crystal  case  functional  remark  segregation energy from the same defect in bulk MoSi2 (negative if bound) [eV]
diffusion of the interstitial F along the (114)[1-10] symmetric tilt grain boundary in C11b MoSi2  -  GGA-PBEsol  not checked against measurements; some host atoms leave their sites in the lowest form  -3.26
diffusion of the interstitial F along the coincidence interface of tetragonal MoSi2(110) with Ta-terminated WC-type TaN(0001)  matched at 4:9 surface cells, rotated by 0.1°, TaN strained by 2.8% and 2.5%  RPBE  the same calculation in r2SCAN missed its lab check; an idealized interface  -3.64
diffusion of the interstitial O along the coincidence interface of tetragonal MoSi2(110) with Ti(0001)  4:9 surface unit cells, twist angle 0.1°, in-plane strain in Ti of 2.8% and 2.5%  RPBE  the same calculation in r2SCAN missed its lab check; an idealized interface; the defect probably lies lower away from the interface  -5.30
diffusion of the pair of substitutional Al and a vacancy on Si sites along the coincidence interface of tetragonal MoSi2(110) with Ti-terminated TiN(111)  4:9 supercell match, relative rotation 0.1°, with the strain (0.9% and 0.6%) applied to TiN  GGA-PBEsol  the same calculation in r2SCAN missed its lab check; an idealized interface  -0.75